## Co2TaSi2 (Fmmm, orthorhombic)
LDA results
density of electronic states g(E) within roughly 0.4 eV on either side of the Fermi level: 0.571 states/eV per atom

## MgCuZn2Se4 (I-42m, tetragonal)
r²SCAN results
density of electronic states g(E) within roughly 0.4 eV on either side of the Fermi level: 0.570 states/eV per atom

## ZrZnIn2 (P4/mmm, tetragonal)
r2SCAN+SOC results
density of electronic states g(E) within roughly 0.4 eV on either side of the Fermi level: 0.265 states/eV per atom

## InGaSb (P63/mmc)
GGA-PBEsol results
density of electronic states g(E) within roughly 0.4 eV on either side of the Fermi level: 0.371 states/eV per atom
maximum phonon frequency at Γ (simulation cell): 125.2 1/cm

## rocksalt HfN (Fm-3m, cubic)
LDA results
density of electronic states g(E) within roughly 0.4 eV on either side of the Fermi level: 0.294 states/eV per atom

## Ba3FeBi2O9 (P-3m1, trigonal)
r2SCAN+rVV10 results
density of electronic states g(E) within roughly 0.4 eV on either side of the Fermi level: 0.083 states/eV per atom
near-EF spin polarization: -22.34 %
max. atomic spin moment ms: 3.872 Bohr magnetons

## V9Ti2Re (Cmmm)
OFR2 results
density of electronic states g(E) within roughly 0.4 eV on either side of the Fermi level: 1.452 states/eV per atom

## FeB-type HfSi (Pnma, orthorhombic)
GGA-PBEsol results
density of electronic states g(E) within roughly 0.4 eV on either side of the Fermi level: 0.275 states/eV per atom

## B5N2SbPAs (Cm, monoclinic)
GGA-PBEsol results
density of electronic states g(E) within roughly 0.4 eV on either side of the Fermi level: 0.067 states/eV per atom
maximum phonon frequency at Γ (simulation cell): 970.1 1/cm

## Y2InGaSe (Cm, monoclinic)
GGA-PBEsol results
density of electronic states g(E) within roughly 0.4 eV on either side of the Fermi level: 0.246 states/eV per atom
maximum phonon frequency at Γ (simulation cell): 240.7 1/cm

## TiNb2Al9 (Fmmm, orthorhombic)
optPBE-vdW results
density of electronic states g(E) within roughly 0.4 eV on either side of the Fermi level: 0.291 states/eV per atom

## Pd4PtAg4 (I4/mmm, tetragonal)
r²SCAN results
density of electronic states g(E) within roughly 0.4 eV on either side of the Fermi level: 0.573 states/eV per atom
maximum phonon frequency at Γ (simulation cell): 175.8 1/cm
mixing energy relative to Pd5Ag4 and Pt5Ag4 in the I4/mmm structure: -7.821 meV per atom

## SnGeMo2O8 (Imm2)
r²SCAN results
remark: not the ground state
density of electronic states g(E) within roughly 0.4 eV on either side of the Fermi level: 0.153 states/eV per atom
near-EF spin polarization: 96.81 %
maximum phonon frequency at Γ (simulation cell): 748.7 1/cm
max. atomic spin moment ms: 1.349 Bohr magnetons
mixing energy relative to SnMoO4 and GeMoO4 in the I41md structure: 7.091 meV per atom

## SrCaY2Au4Zn4 (C2/m, monoclinic)
GGA-PBEsol results
remark: doubtful: the average over energy may be far from the value at the Fermi level itself, and can even change the other way
density of electronic states g(E) within roughly 0.4 eV on either side of the Fermi level: 0.623 states/eV per atom

## SrPtAs (Fdd2)
HSE results
density of electronic states g(E) within roughly 0.4 eV on either side of the Fermi level: 0.326 states/eV per atom

## Cd3AlB8 (P6/mmm)
MS-B86bl results
density of electronic states g(E) within roughly 0.4 eV on either side of the Fermi level: 0.216 states/eV per atom